HSE06 gives a La$_\text{B}$ center in h-boron nitride (chemical potentials referenced to the elemental phases) (remark: a hybrid suits this metal reservoir poorly; not checked against measurements) a formation energy with Fermi level in mid gap of 4.46 eV, a most stable charge with Fermi level in mid gap of 0.00 e, a formation energy with Fermi level at valence band top (charge +1) of 3.69 eV, a formation energy with Fermi level at valence band top (charge 0) of 4.46 eV and a formation energy with Fermi level at valence band top (charge -1) of 9.49 eV.

rev-vdW-DF2 with HSE06 band edges predicts that a Zn$_\text{i}$ center in cubic yttria (Ia$\bar{3}$, #206) (chemical potentials referenced to the elemental phases) (remark: a lower state may be missing; not checked against measurements) has a formation energy with Fermi level in mid gap of 2.06 eV and a most stable charge with Fermi level in mid gap of 2 e.

r2SCAN with HSE06 band edges predicts that a Be$_\text{Si}$ center in 4H-silicon carbide (Wyckoff position 2b, coordinated by 4 C at an average distance of 1.89 Å, chemical potentials referenced to the elemental phases (Δμ$_i$ = 0)) (remark: a lower state may be missing; not checked against measurements) has a formation energy with Fermi level in mid gap of 2.76 eV and a most stable charge with Fermi level in mid gap of -2 e.

r2SCAN with HSE06 band edges + a polaron self-interaction correction predicts that a Na$_\text{Al}$ center in zinc-blende aluminum arsenide (F$\bar{4}$3m, #216) (chemical potentials referenced to the elemental phases) (remark: not checked against measurements) has a formation energy with Fermi level in mid gap of 2.48 eV and a most stable charge with Fermi level in mid gap of -1 e.

HSE06 predicts that a Fe$_\text{i}$ center in hafnia (P4$_2$/nmc, #137) (chemical potentials referenced to the elemental phases) (remark: a lower state may be missing; a hybrid suits this metal reservoir poorly; not checked against measurements) has a formation energy with Fermi level in mid gap of 2.21 eV, a most stable charge with Fermi level in mid gap of 2 e, a formation energy with Fermi level at valence band top (charge +3) of -6.69 eV, a formation energy with Fermi level at valence band top (charge +2) of -4.11 eV, a formation energy with Fermi level at valence band top (charge +1) of -0.59 eV and a formation energy with Fermi level at valence band top (charge 0) of 4.88 eV.

r2SCAN+rVV10 with HSE06 band edges predicts that Cl on Te's site in 2H-MoTe2 (P63/mmc) (with the pure elements as reservoirs) (remark: not checked against measurements) has a formation energy with Fermi level in mid gap of -0.35 eV and a most stable charge with Fermi level in mid gap of 1 e.

r2SCAN with HSE06 band edges predicts that a Br$_\text{O}$ center in cubic indium(III) oxide (chemical potentials referenced to the elemental phases) (remark: not converged with the cell's size; not checked against measurements) has a formation energy with Fermi level in mid gap of 2.90 eV and a most stable charge with Fermi level in mid gap of 1 e.

rev-vdW-DF2 with HSE06 band edges predicts that a Mg$_\text{Ga}$ center in β-gallium(III) oxide (C2/m, #12) (4i site, CN = 6 (O), d$_{avg}$ = 2.00 Å, each μ equal to that of the pure element) (remark: not checked against measurements) has a formation energy with Fermi level in mid gap of -0.63 eV and a most stable charge with Fermi level in mid gap of -1 e.

r2SCAN+rVV10 with HSE06 band edges predicts that a Se$_\text{As}$ center in zinc-blende indium arsenide (chemical potentials referenced to the elemental phases) (remark: not checked against measurements) has a formation energy with Fermi level in mid gap of -0.89 eV and a most stable charge with Fermi level in mid gap of 1 e.

r2SCAN+rVV10 with HSE06 band edges predicts that interstitial O in rhombohedral Sb2Te3 (R-3m) (with the pure elements as reservoirs) (remark: an unsure finite-size correction; a lower state may be missing; not checked against measurements) has a formation energy with Fermi level in mid gap of -1.04 eV and a most stable charge with Fermi level in mid gap of -2 e.

HSE06 predicts that interstitial Cu in α-AlF3 (R-3c) (with the pure elements as reservoirs) (remark: a lower state may be missing; not checked against measurements) has a formation energy with Fermi level in mid gap of 2.05 eV, a most stable charge with Fermi level in mid gap of 1 e, a formation energy with Fermi level at valence band top (charge +2) of -6.18 eV, a formation energy with Fermi level at valence band top (charge +1) of -3.21 eV, a formation energy with Fermi level at valence band top (charge 0) of 5.83 eV and a formation energy with Fermi level at valence band top (charge -1) of 15.12 eV.

r2SCAN with HSE06 band edges predicts that a H$_\text{O}$ center in m-zirconium dioxide (Wyckoff 4e, first shell of 3 Zr + 1 O, mean neighbour distance 2.21 Å, atoms exchanged with the pure elements) (remark: not checked against measurements) has a formation energy with Fermi level in mid gap of 3.67 eV and a most stable charge with Fermi level in mid gap of 1 e.